Calculated properties

Crystal	Space group	Method	Result
francium iron telluride FrFeTe2	Immm, #71	r²SCAN+rVV10 shifted to the HSE06 gap	refractive index n (λ → ∞) 2.64; high-frequency dielectric constant ε∞ 6.98; n(589 nm) 3.61; birefringence Δn at long wavelengths 0.313; Δn at 589 nm 1.198; direct-transition absorption onset at α = 1 × 10⁴ cm⁻¹ 1.70 eV
post-perovskite CaPtO3	-	r²SCAN shifted to the HSE06 gap	refractive index n (λ → ∞) 2.39; high-frequency dielectric constant ε∞ 5.70; n(589 nm) 2.49; birefringence Δn at long wavelengths 0.198; Δn at 589 nm 0.222; V-number 17
Mn3Cr3Sb2O16	Cm	r²SCAN+U shifted to the HSE06 gap	refractive index n (λ → ∞) 2.57; high-frequency dielectric constant ε∞ 6.61; n(589 nm) 2.44; birefringence Δn at long wavelengths 0.625; Δn at 589 nm 0.440; direct-transition absorption onset at α = 1 × 10⁴ cm⁻¹ 1.18 eV
cesium gallium selenide Cs3GaSe3	P21/c, #14	r²SCAN+rVV10 shifted to the HSE06 gap	refractive index n (λ → ∞) 2.06; high-frequency dielectric constant ε∞ 4.23; n(589 nm) 2.15; birefringence Δn at long wavelengths 0.045; Δn at 589 nm 0.055; V-number 15
C13H24ClNO	P-1, #2	r²SCAN+rVV10 shifted to the HSE06 gap	refractive index n (λ → ∞) 1.65; high-frequency dielectric constant ε∞ 2.74; n(589 nm) 1.68; birefringence Δn at long wavelengths 0.135; Δn at 589 nm 0.151; V-number 39
francium uranium chloride Fr2UCl6	P-3m1, #164	r²SCAN+U shifted to the HSE06 gap	refractive index n (λ → ∞) 1.72; high-frequency dielectric constant ε∞ 2.94; n(589 nm) 1.74; birefringence Δn at long wavelengths 0.020; Δn at 589 nm 0.022; V-number 39
FeGaIrO6	P-31c	r²SCAN+U shifted to the HSE06 gap	refractive index n (λ → ∞) 3.24; high-frequency dielectric constant ε∞ 10.5; n(589 nm) 3.55; birefringence Δn at long wavelengths 0.342; Δn at 589 nm 0.555; direct-transition absorption onset at α = 1 × 10⁴ cm⁻¹ 1.25 eV
sodium strontium tungsten oxide Na3Sr2WO6	C2/m, #12	r²SCAN+U shifted to the HSE06 gap	refractive index n (λ → ∞) 1.92; high-frequency dielectric constant ε∞ 3.70; n(589 nm) 1.94; birefringence Δn at long wavelengths 0.068; Δn at 589 nm 0.031; direct-transition absorption onset at α = 1 × 10⁴ cm⁻¹ 2.04 eV
C14H8N4S2	P21/c	r²SCAN+rVV10 shifted to the HSE06 gap	refractive index n (λ → ∞) 2.15; high-frequency dielectric constant ε∞ 4.63; n(589 nm) 2.60; birefringence Δn at long wavelengths 1.022; Δn at 589 nm 1.864; direct-transition absorption onset at α = 1 × 10⁴ cm⁻¹ 2.31 eV
calcium tungsten oxide Ca2WO5	Pnma, #62	r²SCAN shifted to the HSE06 gap	refractive index n (λ → ∞) 2.08; high-frequency dielectric constant ε∞ 4.32; n(589 nm) 2.14; birefringence Δn at long wavelengths 0.008; Δn at 589 nm 0.012; V-number 25
potassium beryllium gallium bromide KBeGaBr4	P21/m, #11	r²SCAN+rVV10 shifted to the HSE06 gap	refractive index n (λ → ∞) 1.91; high-frequency dielectric constant ε∞ 3.64; n(589 nm) 1.96; birefringence Δn at long wavelengths 0.035; Δn at 589 nm 0.041; V-number 23
Br3 H1 La2	C2/m, #12	r²SCAN+rVV10 shifted to the HSE06 gap	refractive index n (λ → ∞) 3.04; high-frequency dielectric constant ε∞ 9.23; n(589 nm) 1.70; birefringence Δn at long wavelengths 0.709; Δn at 589 nm 1.325; direct-transition absorption onset at α = 1 × 10⁴ cm⁻¹ 0.65 eV